Relaxed structures from a DFT study of Zn at the (21-31) twin boundary in hcp Ru

They can include metastable forms and reference structures, such as a clean host or a free molecule. Learned potentials proposed many of the starting structures, and made any amorphous part.

A periodic cell (Ru167Zn), relaxed in r2SCAN with the first 24 atoms held:
168
Lattice="8.6692 6.1701 0 -6.474 6.1701 0 0 0 24.8674" pbc="T T T"
Ru -2.416 6.273 0.571
Ru 2.632 6.273 0.571
Ru 7.68 6.273 0.571
Ru -1.919 2.56 0.914
Ru 3.129 2.56 0.914
Ru 1.702 8.73 0.914
Ru -0.534 4.715 1.592
Ru 4.514 4.715 1.592
Ru 3.087 10.885 1.592
Ru 0.551 2.303 1.689
Ru -0.875 8.473 1.689
Ru 4.173 8.473 1.689
Ru -2.361 2.955 23.524
Ru 2.687 2.955 23.524
Ru -3.431 5.287 23.465
Ru 1.617 5.287 23.465
Ru 6.665 5.287 23.465
Ru 1.261 9.125 23.524
Ru 0.234 3.251 24.295
Ru -1.192 9.421 24.295
Ru 3.856 9.421 24.295
Ru -5.105 6.892 24.648
Ru -0.057 6.892 24.648
Ru 4.99 6.892 24.648
Ru -3.017 4.411 2.404
Ru 2.031 4.411 2.405
Ru 0.605 10.581 2.404
Ru -4.115 6.793 2.515
Ru 0.932 6.793 2.514
Ru 5.98 6.793 2.515
Ru -0.16 0.361 3.264
Ru -1.586 6.531 3.264
Ru 3.462 6.531 3.264
Ru -1.244 2.757 3.48
Ru 3.804 2.757 3.48
Ru 2.378 8.927 3.48
Ru 1.276 2.463 4.163
Ru -0.15 8.633 4.163
Ru 4.897 8.633 4.163
Ru -4.862 4.867 4.261
Ru 0.185 4.867 4.261
Ru 5.233 4.867 4.262
Ru -2.34 4.578 4.997
Ru 2.708 4.577 4.998
Ru 1.282 10.748 4.998
Ru -3.405 6.974 5.142
Ru 1.642 6.974 5.141
Ru 6.69 6.974 5.141
Ru 0.543 0.513 5.86
Ru -0.884 6.684 5.862
Ru 4.164 6.683 5.862
Ru -0.533 2.934 6.025
Ru -1.959 9.104 6.026
Ru 3.088 9.104 6.025
Ru 1.996 2.622 6.741
Ru 0.571 8.792 6.738
Ru 5.619 8.792 6.738
Ru -4.134 5.042 6.886
Ru 0.914 5.042 6.886
Ru 5.961 5.041 6.887
Ru -1.609 4.758 7.634
Ru 3.438 4.756 7.637
Ru 2.013 10.927 7.636
Ru 2.385 7.15 7.765
Ru -2.664 7.152 7.767
Ru 7.433 7.151 7.764
Ru -5.196 6.856 8.483
Ru -0.15 6.856 8.485
Ru 4.901 6.855 8.484
Ru 0.189 3.104 8.608
Ru -1.235 9.274 8.604
Ru 3.812 9.273 8.602
Ru -2.306 2.808 9.286
Ru 2.734 2.81 9.293
Ru 1.316 8.976 9.288
Ru -3.444 5.187 9.535
Ru 1.604 5.19 9.54
Ru 6.655 5.188 9.537
Ru -0.928 4.906 10.262
Ru 4.122 4.901 10.266
Ru 2.692 11.074 10.271
Ru -0.538 1.121 10.36
Ru -1.968 7.288 10.37
Ru 3.083 7.287 10.366
Ru -4.475 7.069 11.035
Ru 0.573 7.061 11.038
Ru 5.628 7.065 11.032
Ru 0.926 3.249 11.107
Ru -0.492 9.396 11.093
Ru 4.56 9.396 11.089
Ru -1.651 2.925 11.87
Ru 3.379 2.924 11.869
Ru 1.961 9.097 11.862
Ru -2.809 5.439 12.215
Ru 2.251 5.456 12.212
Ru 7.301 5.471 12.226
Ru -5.475 6.042 13.003
Ru -0.441 6.047 13.009
Ru 4.612 6.064 13
Ru -0.932 9.784 13.346
Ru 0.516 3.544 13.404
Ru 4.126 9.771 13.351
Ru -0.907 1.427 14.009
Ru -2.307 7.635 14.017
Ru 2.716 7.606 14.028
Ru -1.971 3.869 14.125
Ru 3.081 3.87 14.129
Ru 1.657 10.034 14.127
Ru 1.617 1.735 14.836
Ru 0.158 7.933 14.829
Ru 5.205 7.924 14.838
Ru 6.311 5.545 14.943
Ru 1.276 5.561 14.925
Ru -3.77 5.533 14.956
Ru -1.283 5.826 15.688
Ru 3.784 5.81 15.696
Ru 2.353 11.985 15.697
Zn -0.165 3.407 15.945
Ru -1.597 9.585 15.915
Ru 3.438 9.591 15.915
Ru -2.731 3.731 16.586
Ru 2.379 3.695 16.604
Ru 0.923 9.88 16.597
Ru -3.042 7.483 16.684
Ru 2.011 7.467 16.687
Ru 7.04 7.46 16.687
Ru 0.948 1.572 17.432
Ru -0.51 7.769 17.429
Ru 4.528 7.771 17.43
Ru -4.5 5.366 17.581
Ru 0.552 5.384 17.585
Ru 5.612 5.388 17.568
Ru -1.966 5.655 18.286
Ru 3.087 5.657 18.292
Ru 1.653 11.832 18.294
Ru -0.895 3.242 18.48
Ru 4.156 3.242 18.46
Ru 2.733 9.41 18.462
Ru -3.425 3.552 19.169
Ru 1.622 3.551 19.163
Ru 0.2 9.721 19.169
Ru -3.758 7.299 19.321
Ru 1.283 7.29 19.301
Ru 6.334 7.306 19.31
Ru 0.185 1.416 20.068
Ru -1.249 7.594 20.064
Ru 3.803 7.587 20.071
Ru -5.239 5.196 20.194
Ru -0.187 5.194 20.194
Ru 4.858 5.196 20.197
Ru -2.703 5.49 20.916
Ru 2.342 5.489 20.913
Ru 7.389 5.491 20.913
Ru -1.613 3.072 21.018
Ru 3.428 3.075 21.029
Ru 2.003 9.243 21.033
Ru 0.882 3.37 21.718
Ru -0.546 9.54 21.717
Ru 4.503 9.54 21.717
Ru -4.457 7.161 21.971
Ru 0.592 7.164 21.969
Ru 5.637 7.16 21.972
Ru -0.5 1.279 22.698
Ru -1.925 7.446 22.698
Ru 3.121 7.447 22.696
Ru -0.889 5.06 22.799
Ru 4.16 5.061 22.797
Ru 2.733 11.23 22.797

A periodic cell (Ru167Zn), relaxed in r2SCAN with the first 24 atoms held:
168
Lattice="8.6692 6.1701 0 -6.474 6.1701 0 0 0 24.8674" pbc="T T T"
Ru -2.416 6.273 0.571
Ru 2.632 6.273 0.571
Ru 7.68 6.273 0.571
Ru -1.919 2.56 0.914
Ru 3.129 2.56 0.914
Ru 1.702 8.73 0.914
Ru -0.534 4.715 1.592
Ru 4.514 4.715 1.592
Ru 3.087 10.885 1.592
Ru 0.551 2.303 1.689
Ru -0.875 8.473 1.689
Ru 4.173 8.473 1.689
Ru -2.361 2.955 23.524
Ru 2.687 2.955 23.524
Ru -3.431 5.287 23.465
Ru 1.617 5.287 23.465
Ru 6.665 5.287 23.465
Ru 1.261 9.125 23.524
Ru 0.234 3.251 24.295
Ru -1.192 9.421 24.295
Ru 3.856 9.421 24.295
Ru -5.105 6.892 24.648
Ru -0.057 6.892 24.648
Ru 4.99 6.892 24.648
Ru -3.016 4.41 2.404
Ru 2.031 4.41 2.402
Ru 0.606 10.582 2.404
Ru -4.115 6.795 2.514
Ru 0.934 6.791 2.515
Ru 5.98 6.792 2.514
Ru -0.161 0.359 3.26
Ru -1.584 6.529 3.259
Ru 3.464 6.532 3.264
Ru -1.241 2.754 3.48
Ru 3.804 2.754 3.479
Ru 2.378 8.925 3.481
Ru 1.28 2.463 4.177
Ru -0.152 8.632 4.165
Ru 4.898 8.631 4.162
Ru -4.861 4.865 4.26
Ru 0.189 4.866 4.258
Ru 5.234 4.864 4.26
Ru -2.339 4.576 4.999
Ru 2.715 4.572 5
Ru 1.283 10.746 4.995
Ru -3.401 6.971 5.14
Ru 1.639 6.977 5.145
Ru 6.691 6.972 5.137
Ru 0.548 0.513 5.866
Ru -0.875 6.675 5.859
Ru 4.166 6.668 5.874
Ru -0.534 2.932 6.027
Ru -1.958 9.099 6.031
Ru 3.093 9.102 6.023
Ru 1.994 2.621 6.72
Ru 0.576 8.792 6.733
Ru 5.622 8.791 6.736
Ru -4.13 5.041 6.885
Ru 0.916 5.033 6.887
Ru 5.973 5.035 6.884
Ru -1.607 4.751 7.629
Ru 3.44 4.773 7.615
Ru 2.026 10.94 7.641
Ru -2.634 7.124 7.763
Ru 2.384 7.151 7.765
Ru 7.426 7.151 7.762
Ru -5.214 6.839 8.477
Ru 4.899 6.846 8.483
Ru -0.151 6.857 8.482
Ru 0.163 3.123 8.613
Ru -1.197 9.252 8.586
Ru 3.819 9.273 8.601
Zn 2.763 2.811 9.225
Ru -2.31 2.808 9.287
Ru 1.328 8.974 9.284
Ru -3.443 5.196 9.543
Ru 6.655 5.183 9.534
Ru 1.6 5.197 9.557
Ru -0.913 4.89 10.268
Ru 4.142 4.925 10.294
Ru 2.697 11.07 10.274
Ru -0.543 1.113 10.361
Ru -1.932 7.269 10.358
Ru 3.081 7.302 10.37
Ru -4.466 7.098 11.029
Ru 0.586 7.054 11.037
Ru 5.616 7.05 11.023
Ru 0.962 3.206 11.095
Ru -0.485 9.39 11.085
Ru 4.566 9.399 11.091
Ru 3.39 2.946 11.814
Ru -1.651 2.921 11.859
Ru 1.958 9.101 11.865
Ru -2.801 5.453 12.22
Ru 2.253 5.46 12.22
Ru 7.297 5.462 12.216
Ru -5.476 6.063 12.988
Ru -0.443 6.079 13.004
Ru 4.615 6.061 13.016
Ru 0.47 3.64 13.345
Ru -0.916 9.776 13.346
Ru 4.12 9.78 13.351
Ru -0.885 1.46 14.019
Ru -2.317 7.628 14.025
Ru 2.735 7.631 14.029
Ru -1.991 3.868 14.122
Ru 3.071 3.859 14.099
Ru 1.648 10.045 14.122
Ru 1.59 1.764 14.827
Ru 0.167 7.934 14.837
Ru 5.215 7.931 14.839
Ru -3.789 5.554 14.945
Ru 1.264 5.551 14.942
Ru 6.315 5.553 14.949
Ru -1.27 5.816 15.692
Ru 3.779 5.808 15.69
Ru 2.356 11.985 15.693
Ru -0.181 3.416 15.905
Ru -1.611 9.587 15.904
Ru 3.441 9.589 15.914
Ru -2.701 3.714 16.597
Ru 2.344 3.714 16.589
Ru 0.919 9.883 16.595
Ru -3.038 7.478 16.689
Ru 2.011 7.478 16.691
Ru 7.059 7.478 16.692
Ru 0.913 1.6 17.425
Ru -0.515 7.77 17.426
Ru 4.535 7.766 17.427
Ru -4.497 5.373 17.574
Ru 0.551 5.372 17.57
Ru 5.598 5.371 17.571
Ru -1.971 5.662 18.291
Ru 3.076 5.662 18.29
Ru 1.65 11.833 18.292
Ru -0.893 3.243 18.459
Ru 4.154 3.243 18.454
Ru 2.728 9.412 18.456
Ru -3.425 3.553 19.169
Ru 1.624 3.554 19.166
Ru 0.197 9.724 19.168
Ru -3.767 7.307 19.316
Ru 1.28 7.306 19.316
Ru 6.328 7.306 19.316
Ru 0.181 1.42 20.067
Ru -1.245 7.591 20.067
Ru 3.802 7.59 20.067
Ru -5.239 5.198 20.195
Ru -0.191 5.198 20.194
Ru 4.856 5.198 20.194
Ru -2.706 5.493 20.912
Ru 2.341 5.493 20.912
Ru 7.389 5.493 20.912
Ru -1.618 3.075 21.032
Ru 3.429 3.076 21.031
Ru 2.003 9.246 21.033
Ru 0.88 3.372 21.716
Ru -0.546 9.541 21.717
Ru 4.502 9.542 21.717
Ru -4.458 7.162 21.968
Ru 0.589 7.162 21.968
Ru 5.637 7.161 21.968
Ru -0.5 1.277 22.697
Ru -1.926 7.447 22.697
Ru 3.121 7.447 22.697
Ru -0.889 5.06 22.796
Ru 4.159 5.06 22.796
Ru 2.733 11.231 22.796

A slab (Ru167Zn, net moment 8.3 μB), relaxed in r2SCAN with the first 24 atoms held:
168
Lattice="8.6692 6.1701 0 -6.474 6.1701 0 0 0 36.56" pbc="T T F"
Ru -3.426 5.297 16.71
Ru 1.621 5.297 16.71
Ru 6.669 5.297 16.71
Ru -2.357 2.965 16.772
Ru 2.691 2.965 16.772
Ru 1.265 9.135 16.772
Ru 0.242 3.263 17.549
Ru -1.184 9.433 17.549
Ru 3.864 9.433 17.549
Ru -5.107 6.9 17.895
Ru -0.059 6.9 17.895
Ru 4.989 6.9 17.895
Ru -2.416 6.271 18.692
Ru 2.632 6.271 18.692
Ru 7.679 6.271 18.692
Ru -1.924 2.556 19.03
Ru 3.123 2.556 19.03
Ru 1.697 8.726 19.03
Ru -0.541 4.71 19.712
Ru 4.506 4.71 19.712
Ru 3.08 10.88 19.712
Ru 0.541 2.297 19.809
Ru -0.885 8.467 19.809
Ru 4.162 8.467 19.809
Ru -5.607 5.982 6.497
Ru -0.56 5.982 6.497
Ru 4.488 5.981 6.497
Ru 0.576 3.576 6.624
Ru -0.851 9.746 6.624
Ru 4.197 9.746 6.624
Ru -1.929 3.941 7.256
Ru 3.119 3.941 7.256
Ru 1.692 10.111 7.256
Ru -0.891 1.531 7.421
Ru -2.317 7.701 7.421
Ru 2.73 7.701 7.42
Ru 1.646 1.752 8.11
Ru 0.22 7.923 8.11
Ru 5.267 7.922 8.11
Ru -3.785 5.565 8.199
Ru 1.263 5.565 8.199
Ru 6.31 5.565 8.199
Ru -1.263 5.819 8.944
Ru 3.785 5.819 8.944
Ru 2.359 11.989 8.944
Ru -0.165 3.411 9.081
Ru -1.591 9.581 9.081
Ru 3.457 9.581 9.081
Ru -2.7 3.725 9.815
Ru 2.347 3.725 9.815
Ru 0.921 9.895 9.815
Ru -3.04 7.486 9.979
Ru 2.008 7.486 9.979
Ru 7.055 7.486 9.979
Ru 0.909 1.616 10.703
Ru -0.517 7.786 10.702
Ru 4.53 7.786 10.702
Ru -4.491 5.386 10.828
Ru 0.557 5.386 10.828
Ru 5.604 5.386 10.828
Ru -1.967 5.671 11.559
Ru 3.081 5.671 11.559
Ru 1.655 11.841 11.559
Ru -0.89 3.261 11.707
Ru 4.158 3.26 11.707
Ru 2.732 9.431 11.707
Ru -3.419 3.568 12.402
Ru 1.629 3.568 12.402
Ru 0.202 9.738 12.402
Ru -3.765 7.316 12.572
Ru 1.283 7.316 12.572
Ru 6.331 7.316 12.572
Ru 0.184 1.429 13.315
Ru -1.242 7.599 13.315
Ru 3.806 7.599 13.315
Ru -5.232 5.205 13.444
Ru -0.184 5.205 13.444
Ru 4.863 5.205 13.444
Ru -2.7 5.505 14.168
Ru 2.348 5.504 14.168
Ru 7.395 5.504 14.168
Ru -1.617 3.084 14.281
Ru 3.431 3.084 14.281
Ru 2.005 9.254 14.281
Ru 0.882 3.382 14.972
Ru -0.545 9.553 14.972
Ru 4.503 9.552 14.972
Ru -4.456 7.173 15.224
Ru 0.592 7.173 15.223
Ru 5.639 7.173 15.223
Ru -0.496 1.285 15.957
Ru -0.884 5.07 16.049
Ru 4.163 5.07 16.049
Ru -1.922 7.455 15.956
Ru 3.125 7.455 15.956
Ru 2.737 11.24 16.049
Ru -3.023 4.407 20.519
Ru 2.024 4.406 20.522
Ru 0.597 10.577 20.518
Ru -4.125 6.787 20.628
Ru 0.923 6.786 20.632
Ru 5.971 6.785 20.627
Ru -0.169 0.355 21.377
Ru -1.595 6.525 21.379
Ru 3.453 6.525 21.377
Ru -1.253 2.75 21.594
Ru 3.794 2.748 21.593
Ru 2.368 8.918 21.594
Ru 1.265 2.455 22.279
Ru -0.159 8.624 22.279
Ru 4.887 8.623 22.276
Ru -4.869 4.86 22.372
Ru 0.178 4.86 22.373
Ru 5.226 4.862 22.369
Ru -2.346 4.566 23.113
Ru 2.7 4.567 23.112
Ru 1.276 10.737 23.109
Ru -3.411 6.969 23.259
Ru 1.637 6.968 23.26
Ru 6.685 6.969 23.261
Ru 0.54 0.504 23.98
Ru -0.884 6.672 23.982
Ru 4.159 6.674 23.981
Ru -0.542 2.928 24.149
Ru 3.084 9.098 24.148
Ru -1.963 9.095 24.151
Ru 1.989 2.624 24.858
Ru 0.568 8.789 24.859
Ru 5.609 8.795 24.861
Ru -4.14 5.03 24.992
Ru 0.919 5.035 25.019
Ru 5.96 5.03 24.99
Ru -1.618 4.744 25.731
Ru 3.441 4.74 25.733
Ru 2.013 10.907 25.731
Ru -2.685 7.148 25.862
Ru 2.373 7.138 25.883
Ru 7.411 7.142 25.86
Ru -5.202 6.847 26.58
Ru 4.895 6.845 26.575
Ru -0.17 6.856 26.595
Ru 0.177 3.087 26.748
Ru -1.248 9.252 26.745
Ru 3.795 9.243 26.756
Ru -2.337 2.775 27.476
Ru 2.709 2.778 27.467
Ru 1.28 8.945 27.485
Ru -3.429 5.176 27.615
Ru 1.602 5.173 27.574
Ru 6.67 5.183 27.605
Ru -0.903 4.922 28.348
Ru 4.169 4.909 28.343
Ru -1.963 7.283 28.448
Ru 2.709 11.098 28.356
Ru -0.508 1.13 28.457
Ru 3.109 7.282 28.457
Ru -4.473 7.043 29.143
Ru 0.537 7.077 29.141
Ru 5.615 7.063 29.131
Ru 0.913 3.237 29.3
Ru -0.493 9.49 29.307
Ru 4.571 9.465 29.3
Ru -1.619 2.928 29.944
Ru 3.452 2.932 29.916
Ru 2.015 9.124 29.929
Ru -2.717 5.345 30.065
Zn 2.276 5.352 30.123
Ru 7.36 5.356 30.066

A slab (Ru168Zn, net moment 9.3 μB), relaxed in r2SCAN with the first 24 atoms held:
169
Lattice="8.6692 6.1701 0 -6.474 6.1701 0 0 0 36.56" pbc="T T F"
Ru -3.426 5.297 16.71
Ru 1.621 5.297 16.71
Ru 6.669 5.297 16.71
Ru -2.357 2.965 16.772
Ru 2.691 2.965 16.772
Ru 1.265 9.135 16.772
Ru 0.242 3.263 17.549
Ru -1.184 9.433 17.549
Ru 3.864 9.433 17.549
Ru -5.107 6.9 17.895
Ru -0.059 6.9 17.895
Ru 4.989 6.9 17.895
Ru -2.416 6.271 18.692
Ru 2.632 6.271 18.692
Ru 7.679 6.271 18.692
Ru -1.924 2.556 19.03
Ru 3.123 2.556 19.03
Ru 1.697 8.726 19.03
Ru -0.541 4.71 19.712
Ru 4.506 4.71 19.712
Ru 3.08 10.88 19.712
Ru 0.541 2.297 19.809
Ru -0.885 8.467 19.809
Ru 4.162 8.467 19.809
Zn 1.975 5.743 5.744
Ru -5.607 5.988 6.492
Ru -0.555 5.991 6.481
Ru 4.502 5.991 6.462
Ru 0.566 3.59 6.598
Ru -0.86 9.75 6.619
Ru 4.203 9.757 6.62
Ru 3.106 3.9 7.242
Ru -1.93 3.938 7.253
Ru 1.696 10.114 7.257
Ru -0.889 1.531 7.418
Ru -2.309 7.69 7.422
Ru 2.72 7.705 7.389
Ru 1.644 1.759 8.102
Ru 0.211 7.93 8.12
Ru 5.26 7.916 8.097
Ru -3.781 5.567 8.199
Ru 6.329 5.561 8.215
Ru 1.24 5.567 8.26
Ru 3.793 5.819 8.926
Ru 2.362 11.987 8.943
Ru -1.275 5.82 8.954
Ru -0.165 3.416 9.079
Ru -1.586 9.581 9.089
Ru 3.463 9.585 9.088
Ru -2.698 3.726 9.815
Ru 2.354 3.724 9.815
Ru 0.925 9.893 9.815
Ru -3.04 7.49 9.979
Ru 2.013 7.49 9.973
Ru 7.054 7.485 9.975
Ru 0.909 1.618 10.698
Ru -0.516 7.788 10.7
Ru 4.528 7.784 10.696
Ru -4.491 5.385 10.827
Ru 0.559 5.38 10.826
Ru 5.602 5.386 10.822
Ru -1.967 5.67 11.559
Ru 3.083 5.672 11.554
Ru 1.655 11.843 11.558
Ru -0.89 3.26 11.707
Ru 4.158 3.261 11.708
Ru 2.734 9.432 11.708
Ru -3.418 3.567 12.401
Ru 1.626 3.568 12.406
Ru 0.204 9.739 12.403
Ru -3.766 7.316 12.572
Ru 1.284 7.316 12.572
Ru 6.329 7.315 12.57
Ru 0.183 1.429 13.315
Ru -1.242 7.6 13.316
Ru 3.806 7.599 13.315
Ru -5.232 5.206 13.443
Ru -0.185 5.207 13.449
Ru 4.863 5.206 13.444
Ru -2.7 5.504 14.166
Ru 2.347 5.504 14.167
Ru 7.394 5.504 14.167
Ru -1.617 3.084 14.279
Ru 3.431 3.085 14.281
Ru 2.005 9.254 14.281
Ru 0.882 3.382 14.97
Ru -0.545 9.553 14.971
Ru 4.504 9.553 14.971
Ru -4.456 7.173 15.223
Ru 0.592 7.173 15.221
Ru 5.64 7.173 15.223
Ru -0.496 1.286 15.955
Ru 4.164 5.069 16.048
Ru -1.922 7.455 15.955
Ru 3.126 7.455 15.955
Ru 2.737 11.24 16.049
Ru -0.885 5.069 16.051
Ru -3.024 4.407 20.518
Ru 2.024 4.407 20.518
Ru 0.597 10.577 20.518
Ru -4.125 6.786 20.627
Ru 0.923 6.786 20.627
Ru 5.97 6.786 20.627
Ru -0.169 0.356 21.377
Ru -1.595 6.525 21.377
Ru 3.452 6.526 21.377
Ru -1.253 2.749 21.593
Ru 3.794 2.749 21.593
Ru 2.368 8.919 21.593
Ru 1.266 2.454 22.278
Ru -0.16 8.624 22.278
Ru 4.888 8.624 22.278
Ru -4.869 4.862 22.37
Ru 0.179 4.862 22.37
Ru 5.226 4.862 22.37
Ru -2.346 4.566 23.112
Ru 2.702 4.566 23.112
Ru 1.276 10.736 23.112
Ru -3.411 6.968 23.261
Ru 1.637 6.968 23.261
Ru 6.685 6.968 23.261
Ru 0.539 0.504 23.982
Ru -0.888 6.674 23.982
Ru 4.16 6.674 23.982
Ru -0.538 2.925 24.153
Ru -1.965 9.095 24.153
Ru 3.083 9.095 24.152
Ru 1.99 2.623 24.86
Ru 0.563 8.793 24.86
Ru 5.611 8.793 24.86
Ru -4.138 5.031 24.992
Ru 0.91 5.031 24.992
Ru 5.958 5.031 24.992
Ru -1.613 4.742 25.731
Ru 3.435 4.742 25.731
Ru 2.008 10.912 25.731
Ru -2.683 7.146 25.862
Ru 2.365 7.146 25.862
Ru 7.413 7.146 25.862
Ru -5.206 6.845 26.582
Ru -0.158 6.845 26.582
Ru 4.889 6.845 26.582
Ru 0.179 3.086 26.747
Ru -1.247 9.256 26.747
Ru 3.801 9.256 26.747
Ru -2.333 2.772 27.479
Ru 2.715 2.772 27.479
Ru 1.288 8.942 27.479
Ru -3.43 5.179 27.616
Ru 1.618 5.179 27.615
Ru 6.666 5.179 27.616
Ru -0.52 1.114 28.45
Ru -0.904 4.925 28.359
Ru 4.144 4.925 28.359
Ru -1.946 7.284 28.45
Ru 3.101 7.284 28.45
Ru 2.718 11.095 28.359
Ru -4.483 7.058 29.141
Ru 0.565 7.058 29.142
Ru 5.612 7.058 29.142
Ru 0.951 3.299 29.303
Ru -0.476 9.469 29.303
Ru 4.572 9.469 29.302
Ru -1.595 2.935 29.937
Ru 3.453 2.935 29.937
Ru 2.026 9.105 29.938
Ru -2.725 5.342 30.063
Ru 2.322 5.341 30.063
Ru 7.37 5.341 30.063

A slab (Ru167Zn, net moment 7.7 μB), relaxed in r2SCAN with the first 24 atoms held:
168
Lattice="8.6692 6.1701 0 -6.474 6.1701 0 0 0 36.56" pbc="T T F"
Ru -3.426 5.297 16.71
Ru 1.621 5.297 16.71
Ru 6.669 5.297 16.71
Ru -2.357 2.965 16.772
Ru 2.691 2.965 16.772
Ru 1.265 9.135 16.772
Ru 0.242 3.263 17.549
Ru -1.184 9.433 17.549
Ru 3.864 9.433 17.549
Ru -5.107 6.9 17.895
Ru -0.059 6.9 17.895
Ru 4.989 6.9 17.895
Ru -2.416 6.271 18.692
Ru 2.632 6.271 18.692
Ru 7.679 6.271 18.692
Ru -1.924 2.556 19.03
Ru 3.123 2.556 19.03
Ru 1.697 8.726 19.03
Ru -0.541 4.71 19.712
Ru 4.506 4.71 19.712
Ru 3.08 10.88 19.712
Ru 0.541 2.297 19.809
Ru -0.885 8.467 19.809
Ru 4.162 8.467 19.809
Ru -5.607 5.982 6.497
Ru -0.56 5.982 6.497
Ru 4.488 5.982 6.497
Ru 0.575 3.576 6.624
Ru -0.851 9.746 6.624
Ru 4.197 9.746 6.624
Ru -1.929 3.941 7.256
Ru 3.119 3.941 7.256
Ru 1.692 10.111 7.256
Ru -0.891 1.531 7.421
Ru -2.317 7.701 7.421
Ru 2.73 7.701 7.421
Ru 1.646 1.753 8.11
Ru 0.22 7.923 8.11
Ru 5.267 7.923 8.11
Ru -3.785 5.565 8.199
Ru 1.263 5.565 8.199
Ru 6.31 5.565 8.199
Ru -1.262 5.819 8.944
Ru 3.785 5.819 8.944
Ru 2.359 11.989 8.944
Ru -0.165 3.411 9.081
Ru -1.591 9.581 9.081
Ru 3.457 9.581 9.081
Ru -2.7 3.725 9.815
Ru 2.347 3.725 9.815
Ru 0.921 9.895 9.815
Ru -3.04 7.487 9.979
Ru 2.008 7.487 9.979
Ru 7.055 7.487 9.979
Ru 0.909 1.616 10.703
Ru -0.517 7.786 10.703
Ru 4.53 7.786 10.702
Ru -4.491 5.386 10.828
Ru 0.556 5.386 10.828
Ru 5.604 5.386 10.828
Ru -1.967 5.671 11.559
Ru 3.081 5.671 11.559
Ru 1.655 11.841 11.559
Ru -0.89 3.261 11.707
Ru 4.158 3.261 11.707
Ru 2.732 9.431 11.707
Ru -3.419 3.569 12.402
Ru 1.629 3.568 12.402
Ru 0.202 9.739 12.402
Ru -3.765 7.316 12.572
Ru 1.283 7.316 12.572
Ru 6.331 7.316 12.572
Ru 0.184 1.429 13.315
Ru -1.242 7.599 13.315
Ru 3.806 7.599 13.315
Ru -5.232 5.205 13.444
Ru -0.184 5.205 13.444
Ru 4.863 5.206 13.444
Ru -2.7 5.505 14.168
Ru 2.347 5.504 14.168
Ru 7.395 5.505 14.168
Ru -1.617 3.084 14.281
Ru 3.431 3.084 14.281
Ru 2.004 9.254 14.281
Ru 0.882 3.382 14.972
Ru -0.545 9.553 14.972
Ru 4.503 9.552 14.972
Ru -4.456 7.173 15.224
Ru 0.591 7.173 15.223
Ru 5.639 7.173 15.224
Ru -0.496 1.285 15.956
Ru -0.885 5.07 16.049
Ru 4.163 5.07 16.049
Ru -1.922 7.455 15.957
Ru 3.125 7.455 15.956
Ru 2.737 11.24 16.049
Ru -3.025 4.407 20.517
Ru 2.024 4.406 20.518
Ru 0.597 10.577 20.518
Ru -4.125 6.786 20.63
Ru 0.922 6.785 20.626
Ru 5.971 6.785 20.626
Ru -0.168 0.356 21.381
Ru -1.596 6.525 21.376
Ru 3.452 6.525 21.379
Ru -1.253 2.749 21.594
Ru 3.794 2.747 21.594
Ru 2.369 8.919 21.593
Ru 1.266 2.453 22.28
Ru -0.16 8.624 22.276
Ru 4.888 8.622 22.279
Ru -4.869 4.861 22.369
Ru 0.178 4.861 22.369
Ru 5.226 4.862 22.37
Ru -2.346 4.565 23.111
Ru 2.7 4.565 23.108
Ru 1.276 10.736 23.112
Ru -3.412 6.971 23.264
Ru 1.636 6.969 23.261
Ru 6.683 6.968 23.261
Ru 0.537 0.503 23.979
Ru -0.89 6.671 23.982
Ru 4.162 6.678 23.981
Ru -1.96 9.091 24.149
Ru -0.535 2.923 24.155
Ru 3.083 9.095 24.152
Ru 1.993 2.619 24.884
Ru 0.564 8.796 24.861
Ru 5.608 8.792 24.859
Ru -4.137 5.032 24.992
Ru 0.909 5.031 24.987
Ru 5.957 5.03 24.991
Ru -1.613 4.743 25.732
Ru 3.44 4.738 25.724
Ru 2.006 10.91 25.727
Ru -2.679 7.142 25.873
Ru 2.359 7.146 25.864
Ru 7.412 7.144 25.858
Ru -5.206 6.842 26.594
Ru -0.161 6.849 26.573
Ru 4.888 6.834 26.596
Ru 0.168 3.083 26.747
Ru -1.253 9.262 26.749
Ru 3.801 9.252 26.745
Ru 2.705 2.789 27.435
Ru -2.336 2.768 27.478
Ru 1.296 8.944 27.474
Ru -3.435 5.174 27.612
Ru 1.619 5.188 27.582
Ru 6.666 5.175 27.623
Ru 4.131 4.92 28.33
Ru -0.538 1.113 28.446
Ru -0.898 4.923 28.354
Ru 2.729 11.105 28.361
Ru -1.926 7.296 28.473
Ru 3.11 7.277 28.451
Ru -4.513 7.057 29.132
Ru 0.566 7.054 29.135
Ru 5.619 7.055 29.155
Ru 0.974 3.36 29.324
Ru -0.429 9.452 29.278
Ru 4.572 9.466 29.303
Ru -1.592 2.941 29.933
Ru 2.053 9.1 29.94
Zn 3.502 2.922 30.02
Ru -2.73 5.339 30.055
Ru 2.229 5.306 30.052
Ru 7.382 5.343 30.068
